[r2SCAN + T-matrix and Boltzmann transport] MgO in Fm-3m, Co on Mg's site, charge +1, no free-carrier scattering, 1e20 defects/cm³ (remark: this method missed its lab check on dopants that give free carriers): mean inverse phonon lifetime at 2 THz from the defect mass difference alone = 0.22 ns⁻¹, mean inverse phonon lifetime at 3 THz from the defect mass difference alone = 1.5 ns⁻¹, mean inverse phonon lifetime at 4 THz from the defect mass difference alone = 8.0 ns⁻¹, mean inverse phonon lifetime at 6 THz from the defect mass difference alone = 150 ns⁻¹, mean inverse phonon lifetime at 8 THz from the defect mass difference alone = 41 ns⁻¹, mean inverse phonon lifetime at 12 THz from the defect mass difference alone = 18 ns⁻¹
[HSE06 (partly with r2SCAN force constants) + T-matrix and Boltzmann transport] α-Ga2O3 in R-3c, C on Ga's site, charge +1, C relaxed off the site, no free-carrier scattering, 1e20 defects/cm³ (remark: the same calculation in r2SCAN missed its lab check on dopants that give free carriers): mean inverse phonon lifetime at 1.5 THz from the defect mass difference alone = 0.16 ns⁻¹, mean inverse phonon lifetime at 2 THz from the defect mass difference alone = 0.49 ns⁻¹, mean inverse phonon lifetime at 3 THz from the defect mass difference alone = 2.6 ns⁻¹, mean inverse phonon lifetime at 4 THz from the defect mass difference alone = 11 ns⁻¹, mean inverse phonon lifetime at 6 THz from the defect mass difference alone = 48 ns⁻¹, mean inverse phonon lifetime at 8 THz from the defect mass difference alone = 56 ns⁻¹
[PBEsol (partly with r2SCAN force constants) + T-matrix and Boltzmann transport] 4H-carborundum, substitutional cobalt impurity at the carbon site, 4H polytype, quasi-cubic (k) C site, charge +1, Co relaxed off the site, like an interstitial beside a vacancy, no free-carrier scattering, 1e20 defects/cm³ (remark: the same calculation in r2SCAN missed its lab check on dopants that give free carriers; from a small supercell, whose images affect the defect strongly; rough, as a distortion around the defect is nearly unstable): mean inverse phonon lifetime at 2 THz from the defect mass difference alone = 0.26 ns⁻¹, mean inverse phonon lifetime at 3 THz from the defect mass difference alone = 1.6 ns⁻¹, mean inverse phonon lifetime at 4 THz from the defect mass difference alone = 7.0 ns⁻¹, mean inverse phonon lifetime at 6 THz from the defect mass difference alone = 100 ns⁻¹, mean inverse phonon lifetime at 8 THz from the defect mass difference alone = 93 ns⁻¹, mean inverse phonon lifetime at 12 THz from the defect mass difference alone = 50 ns⁻¹
[HSE06 (partly with r2SCAN force constants) + T-matrix and Boltzmann transport] wurtzite AlN in P63mc, Ir on Al's site, charge +2, no free-carrier scattering, 1e20 defects/cm³ (remark: the same calculation in r2SCAN missed its lab check on dopants that give free carriers; from a small supercell, whose images affect the defect strongly): mean inverse phonon lifetime at 2 THz from the defect mass difference alone = 8.5 ns⁻¹, mean inverse phonon lifetime at 3 THz from the defect mass difference alone = 170 ns⁻¹, mean inverse phonon lifetime at 4 THz from the defect mass difference alone = 510 ns⁻¹, mean inverse phonon lifetime at 6 THz from the defect mass difference alone = 84 ns⁻¹, mean inverse phonon lifetime at 8 THz from the defect mass difference alone = 58 ns⁻¹, mean inverse phonon lifetime at 12 THz from the defect mass difference alone = 76 ns⁻¹
[HSE06 (partly with r2SCAN force constants) + T-matrix and Boltzmann transport] cubic gallium monoarsenide, substitutional phosphorus impurity at the gallium site, charge +2, no free-carrier scattering, 1e20 defects/cm³ (remark: the same calculation in r2SCAN missed its lab check on dopants that give free carriers): mean inverse phonon lifetime at 0.5 THz from the defect mass difference alone = 0.0032 ns⁻¹, mean inverse phonon lifetime at 1 THz from the defect mass difference alone = 0.057 ns⁻¹, mean inverse phonon lifetime at 1.5 THz from the defect mass difference alone = 0.37 ns⁻¹, mean inverse phonon lifetime at 2 THz from the defect mass difference alone = 2.3 ns⁻¹, mean inverse phonon lifetime at 3 THz from the defect mass difference alone = 18 ns⁻¹, mean inverse phonon lifetime at 4 THz from the defect mass difference alone = 3.6 ns⁻¹
[HSE06 (partly with r2SCAN force constants) + T-matrix and Boltzmann transport] zincblende Ge0.5Si0.5, substitutional calcium impurity at the silicon site, ordered model, neutral, Ca relaxed off the site, 1e20 defects/cm³ (remark: the same calculation in r2SCAN missed its lab check; rough, as its electronic state depends on the k-points; the real, disordered material conducts heat much less well; rough, as it relaxed to another structure than r2SCAN's; that move may be an artifact of one k-point; rough, as its distortion may be an artifact of one k-point): mean inverse phonon lifetime at 0.5 THz from the defect mass difference alone = 0.00026 ns⁻¹, mean inverse phonon lifetime at 1 THz from the defect mass difference alone = 0.0044 ns⁻¹, mean inverse phonon lifetime at 1.5 THz from the defect mass difference alone = 0.026 ns⁻¹, mean inverse phonon lifetime at 2 THz from the defect mass difference alone = 0.11 ns⁻¹, mean inverse phonon lifetime at 3 THz from the defect mass difference alone = 1.5 ns⁻¹, mean inverse phonon lifetime at 4 THz from the defect mass difference alone = 1.3 ns⁻¹